amorphous InGaZnO4 (cooled at 3 K/ps), O atom (bonded to 1 In and 2 Ga; 3.09 Å from the defect) at interstitial H (charge -1; as a hydroxyl; nearest metals Ga at 2.4 Å, Ga at 2.5 Å, Zn at 2.5 Å, Ga at 2.6 Å and In at 2.7 Å)
functional: LAK on r2SCAN geometries
remark: such values missed their lab check; a learned potential made the glass; metals trap two of the electrons, and in HSE06 such forms are almost never as stable as charge +1; includes a lasting rearrangement of the glass
quadrupole coupling C_Q of ¹⁷O: 4.71 MHz

amorphous mixed oxide of indium, gallium and zinc in the atomic proportions 2:1:1, O atom (bonded to 2 Ga and 1 Zn; 3.18 Å from the defect) at an O vacancy holding one H (charge +1; as H on metal; the missing O was bonded to 2 In and 1 Ga; nearest metals In at 2.1 Å, In at 2.1 Å, Ga at 2.8 Å, Zn at 3.7 Å and Ga at 3.9 Å)
functional: r2SCAN
remark: such values missed their lab check; a learned potential made the glass; includes a lasting rearrangement of the glass
quadrupole coupling C_Q of ¹⁷O: 4.33 MHz
field-gradient asymmetry η: 0.66

amorphous mixed oxide of indium, gallium and zinc in the atomic proportions 1:3:2, O atom (bonded to 1 In, 2 Ga and 1 Zn; to 2 Ga and 1 Zn without the defect; 2.41 Å from the defect) at an O vacancy holding one H (charge -1; as H on metal; the missing O was bonded to 2 In, 1 Ga and 1 Zn; nearest metals In at 2.0 Å, In at 2.2 Å, Ga at 2.2 Å, Zn at 2.3 Å and Ga at 3.5 Å)
functional: HSE06 on r2SCAN geometries
remark: such values missed their lab check; a learned potential made the glass; metals trap two of the electrons, and in HSE06 such forms are almost never as stable as charge +1
quadrupole coupling C_Q of ¹⁷O: -3.21 MHz

amorphous In-Ga-Zn oxide (In:Ga:Zn = 4:2:3), O atom (bonded to 1 In, 1 Ga and 2 Zn; 2.86 Å from the defect) at an O vacancy holding two H (charge 0; as two H on metals; the missing O was bonded to 3 In; nearest metals In at 2.0 Å, In at 2.2 Å, In at 2.3 Å, Ga at 3.0 Å and Zn at 3.1 Å)
functional: LAK on r2SCAN geometries
remark: such values missed their lab check; a learned potential made the glass
quadrupole coupling C_Q of ¹⁷O: 2.21 MHz

amorphous indium-zinc oxide (5:1 In:Zn), O atom (bonded to 3 In and 1 Zn; 2.83 Å from the defect) at an O vacancy (charge +2; the missing O was bonded to 4 In; nearest metals In at 2.3 Å, In at 2.5 Å, In at 2.6 Å, In at 2.7 Å and Zn at 3.2 Å)
functional: LAK on r2SCAN geometries
remark: such values missed their lab check; a learned potential made the glass; the sign means little, as η is near 1
quadrupole coupling C_Q of ¹⁷O: 2.64 MHz

amorphous mixed oxide of indium, gallium and zinc in the atomic proportions 1:1:4, O atom (bonded to 4 Zn; 3.29 Å from the defect) at interstitial H (charge -1; as H on metal; nearest metals Zn at 1.7 Å, In at 1.9 Å, Zn at 2.5 Å, In at 2.9 Å and Zn at 3.2 Å)
functional: HSE06 on r2SCAN geometries
remark: such values missed their lab check; a learned potential made the glass; usually not the lowest form at this charge
quadrupole coupling C_Q of ¹⁷O: -1.18 MHz

amorphous gallium-zinc oxide (5:1 Ga:Zn), O atom (bonded to 3 Ga; 3.75 Å from the defect) at an O vacancy holding one H (charge +1; as H on metal; the missing O was bonded to 2 Ga and 1 Zn; nearest metals Ga at 1.9 Å, Ga at 2.0 Å, Ga at 3.2 Å, Ga at 3.3 Å and Zn at 3.5 Å)
functional: HSE06 on r2SCAN geometries
remark: such values missed their lab check; a learned potential made the glass
quadrupole coupling C_Q of ¹⁷O: 6.89 MHz

amorphous mixed oxide of indium, gallium and zinc in the atomic proportions 1:3:6, O atom (bonded to 1 Ga and 2 Zn; 1.73 Å from the defect) at interstitial H (charge +1; as a hydroxyl; nearest metals Zn at 2.4 Å, Zn at 2.5 Å, Zn at 2.7 Å, Ga at 2.9 Å and In at 2.9 Å)
functional: HSE06 on r2SCAN geometries
remark: such values missed their lab check; a learned potential made the glass
quadrupole coupling C_Q of ¹⁷O: -4.24 MHz

amorphous Ga-Zn oxide (Ga:Zn = 1:5), O atom (bonded to 4 Zn; 3.45 Å from the defect) at interstitial H (charge -1; as a hydroxyl; nearest metals Zn at 2.5 Å, Zn at 2.6 Å, Zn at 2.7 Å, Zn at 3.0 Å and Zn at 3.0 Å)
functional: r2SCAN
remark: such values missed their lab check; a learned potential made the glass; it may ionize in a larger cell; metals trap two of the electrons, and in HSE06 such forms are almost never as stable as charge +1
quadrupole coupling C_Q of ¹⁷O: 2.08 MHz
field-gradient asymmetry η: 0.70

amorphous mixed oxide of indium, gallium and zinc in the atomic proportions 1:2:1, O atom (bonded to 1 In and 3 Zn; 3.19 Å from the defect) at an O vacancy holding one H (charge +1; as H on metal; the missing O was bonded to 1 In, 1 Ga and 1 Zn; nearest metals Ga at 1.7 Å, Zn at 1.9 Å, In at 2.9 Å, Zn at 3.5 Å and Ga at 3.5 Å)
functional: HSE06 on r2SCAN geometries
remark: such values missed their lab check; a learned potential made the glass; includes a lasting rearrangement of the glass
quadrupole coupling C_Q of ¹⁷O: -1.75 MHz

amorphous indium-zinc oxide (1:1 In:Zn), O atom (bonded to 3 In at 2.04 to 2.12 Å), melt-quench model no. 1, without defects
functional: HSE06 on r2SCAN geometries
remark: such values missed their lab check; a learned potential made the glass
quadrupole coupling C_Q of ¹⁷O: 4.48 MHz

amorphous mixed oxide of indium, gallium and zinc in the atomic proportions 4:1:1, O atom (bonded to 2 In and 1 Ga at 1.82 to 2.08 Å), melt-quench model no. 2, without defects
functional: r2SCAN with semicore states
remark: such values missed their lab check; a learned potential made the glass
quadrupole coupling C_Q of ¹⁷O: 3.83 MHz

amorphous mixed oxide of indium, gallium and zinc in the atomic proportions 1:1:2, O atom (bonded to 1 In, 2 Ga and 1 Zn; 2.84 Å from the defect) at interstitial H (charge -1; as H on metal; nearest metals Ga at 1.6 Å, Zn at 1.9 Å, Zn at 2.3 Å, In at 3.0 Å and Zn at 3.2 Å)
functional: r2SCAN
remark: such values missed their lab check; a learned potential made the glass; usually not the lowest form at this charge; includes a lasting rearrangement of the glass
quadrupole coupling C_Q of ¹⁷O: 3.35 MHz
field-gradient asymmetry η: 0.56

amorphous mixed oxide of indium, gallium and zinc in the atomic proportions 3:2:1, O atom (bonded to 1 In, 1 Ga and 1 Zn at 1.81 to 2.07 Å), melt-quench model no. 2, without defects
functional: HSE06 on r2SCAN geometries
remark: such values missed their lab check; a learned potential made the glass
quadrupole coupling C_Q of ¹⁷O: 4.08 MHz

amorphous In-Ga-Zn oxide (In:Ga:Zn = 2:1:3), O atom (bonded to 2 In and 2 Zn; 3.13 Å from the defect) at interstitial H (charge +1; as a hydroxyl; nearest metals Zn at 2.5 Å, Zn at 2.5 Å, In at 2.7 Å, Zn at 2.7 Å and In at 3.0 Å)
functional: LAK on r2SCAN geometries
remark: such values missed their lab check; a learned potential made the glass; the sign means little, as η is near 1
quadrupole coupling C_Q of ¹⁷O: 1.10 MHz

amorphous mixed oxide of indium, gallium and zinc in the atomic proportions 1:4:1, O atom (bonded to 3 Ga; 2.92 Å from the defect) at interstitial H (charge +1; as a hydroxyl; nearest metals Ga at 2.5 Å, Ga at 2.5 Å, Ga at 2.7 Å, Ga at 2.7 Å and Ga at 2.8 Å)
functional: r2SCAN
remark: such values missed their lab check; a learned potential made the glass
quadrupole coupling C_Q of ¹⁷O: 5.82 MHz
field-gradient asymmetry η: 0.24